Calculated properties

bare TiN(100) slab, reaction [C4H9S]* + Si2Cl6 → Cl* + [C4H9S]Si(SiCl3)Cl2 at a full inhibitor layer of butanethiol (bound by BuSH → C4H9S* + ½ H2; 5.6 per nm²), less one molecule per cell,, surface cell area 1.78 nm²
functional: r²SCAN+rVV10
remark: the reference layer relaxed to a lower form
TS bond length of the reacting Si–S pair: 3.48 angstrom
TS bond length of the reacting Cl–Ti pair: 2.81 angstrom
TS bond length of the reacting Si–Cl pair: 2.15 angstrom

clean (111) facet of Cu, reaction [C4H9S]* + SiH3(NSi2H6) → NSi2H6* + [C4H9S]SiH3 at a full inhibitor layer of butanethiol (bound by BuSH → C4H9S* + ½ H2; 6.1 per nm²), less one molecule per cell,, surface cell area 1.48 nm²
functional: r²SCAN+rVV10
remark: an unconfirmed saddle; other bonds change too
TS bond length of the reacting Si–S pair: 2.19 angstrom
TS bond length of the reacting Si–N pair: 3.01 angstrom
TS bond length of the reacting N–Cu pair: 2.07 angstrom